Computed values

PET-OMAD-S (machine-learned potential) predicts that a 2D sheet of platinum diselenide has a mean in-plane Young's modulus of the sheet of 49.74 N/m.

GFN1-xTB (tight binding) gives a 2D sheet of SSeTi a mean in-plane Young's modulus of the sheet of 40.99 N/m.

LDA gives a sheet of SnSSe a mean in-plane Young's modulus of the sheet of 68.13 N/m.

PBEsol predicts that a 2D sheet of BiSbTe$_3$ has a mean in-plane Young's modulus of the sheet of 54.98 N/m.

PBE gives a 2D sheet of GeS$_2$Se$_2$Sn a mean in-plane Young's modulus of the sheet of 63.56 N/m.

MS2 gives a 2D sheet of boron nitride a mean in-plane Young's modulus of the sheet of 290.9 N/m.

PET-MAD-S 1.6 (machine-learned potential) gives a 2D sheet of zinc oxide a mean in-plane Young's modulus of the sheet of 70.59 N/m.

r2SCAN predicts that a 2D sheet of germanium has a mean in-plane Young's modulus of the sheet of 58.50 N/m.